Calculated properties

MgAu6In in P-6m2, neutral O interstitial, 24-atom cell by HSEsol -> density of states within about 0.4 eV of the Fermi energy 0.226 states/eV per atom
Ga3B5N4As4 in Cm, #8, Ga_{As}⁰ center (site 3 of 4), cell size N_atoms = 32 by r2SCAN+rVV10 -> density of states within about 0.4 eV of the Fermi energy 0.087 states/eV per atom
Sr8BiSb5 in I-4, #82 by PBEsol -> density of states within about 0.4 eV of the Fermi energy 0.722 states/eV per atom
NbWTe4 in P-3m1, In substituting for W, 1 in 6 by r2SCAN+rVV10 -> density of states within about 0.4 eV of the Fermi energy 0.635 states/eV per atom
PtPd in P-6m2, neutral Pd-on-Pt antisite, 36-atom cell by HSE06 -> density of states within about 0.4 eV of the Fermi energy 1.223 states/eV per atom
Hf4SiN2 in Cmcm, #63, v_{Si}⁰ center, cell size N_atoms = 42 by PBEsol -> density of states within about 0.4 eV of the Fermi energy 0.382 states/eV per atom
B2 MnPd in Pm-3m, #221, Ag_{Pd} center, 1 out of 16 by r2SCAN -> density of states within about 0.4 eV of the Fermi energy 0.483 states/eV per atom, total magnetization of the cell 0.000 Bohr magnetons, maximum site-projected spin moment 4.183 Bohr magnetons
Ti10Ga6N in P-31m, #162, Al_{Ga} center, with 8.33% aluminum by r2SCAN+SOC -> density of states within about 0.4 eV of the Fermi energy 0.850 states/eV per atom
La2Pd4InGe3 in P-4m2, #115, v_{Ge}⁰ center (4-fold site), cell size N_atoms = 30 by r2SCAN -> density of states within about 0.4 eV of the Fermi energy 0.625 states/eV per atom
Co3Pt2Cu3 in Pmmm, #47, Ag_{Cu} center (next to 6 Co, 2 Cu and 4 Pt), 1 out of 12 by PBEsol -> density of states within about 0.4 eV of the Fermi energy 1.125 states/eV per atom, spin polarization near the Fermi level -68.03 %, total magnetization of the cell 24.6 Bohr magnetons, maximum site-projected spin moment 1.852 Bohr magnetons
famatinite Cu3SbS4 in I-42m, Sn substituting for S, 25% Sn by HSE06 -> density of states within about 0.4 eV of the Fermi energy 0.276 states/eV per atom
Ti2CoCu3Al2 in Pm, #6, Ti_{Al}⁰ center (5-fold site), cell size N_atoms = 32 by r2SCAN+rVV10 -> density of states within about 0.4 eV of the Fermi energy 0.668 states/eV per atom
CoPd3Ni3 in Imm2, #44 by HISS (remark: doubtful: the cells may be in different spin or electronic states, so their differences needn't come from the stated change) -> density of states within about 0.4 eV of the Fermi energy 0.268 states/eV per atom, spin polarization near the Fermi level -25.34 %
Mo12PtSi3 in Pmmm by PBEsol -> density of states within about 0.4 eV of the Fermi energy 0.519 states/eV per atom
Ag5Sn in R32, #155, Cu_{Ag} center (next to 10 Ag and 2 Sn), 1 out of 20 by HSE06 -> density of states within about 0.4 eV of the Fermi energy 0.248 states/eV per atom
Nb3Te4 in P6_3/m, #176, Pb_{Nb} center, 1 out of 12 by r2SCAN -> density of states within about 0.4 eV of the Fermi energy 0.427 states/eV per atom
Nb6C3N in R3, #146, P_{C} center (site 1 of 3), 1 out of 12 by r2SCAN+SOC -> density of states within about 0.4 eV of the Fermi energy 0.414 states/eV per atom
Ge9S9AsSe8, two-dimensional structure, near configuration by LDA -> density of states within about 0.4 eV of the Fermi energy 0.074 states/eV per atom
InGaSb2 in R3m, #160 by HISS -> density of states within about 0.4 eV of the Fermi energy 0.017 states/eV per atom
Mn2Fe2Pt4Ni5 in Cm, #8 by PBEsol -> density of states within about 0.4 eV of the Fermi energy 0.954 states/eV per atom, spin polarization near the Fermi level -12.48 %, maximum site-projected spin moment 3.274 Bohr magnetons, ΔH_mix relative to Fe4Pt4Ni5 (I4/m) and Mn4Pt4Ni5 (I4/m) -0.301 meV atom⁻¹
Hf5Sn3 in P6_3/mcm, #193, Sn_{i}⁰ center, cell size N_atoms = 32 by r2SCAN+rVV10 -> density of states within about 0.4 eV of the Fermi energy 0.468 states/eV per atom
Nb2WReSe8 in Pmm2, #25, Ta_{Re} center, 1 out of 4 by rVV10 -> density of states within about 0.4 eV of the Fermi energy 0.459 states/eV per atom, maximum site-projected spin moment 0.000 Bohr magnetons
Sc4IrCu2Zn in R-3m by LDA -> density of states within about 0.4 eV of the Fermi energy 0.712 states/eV per atom
Ca2Ni3CuSi2 in P3m1, neutral Si-on-Cu antisite, 32-atom cell by r2SCAN -> density of states within about 0.4 eV of the Fermi energy 0.461 states/eV per atom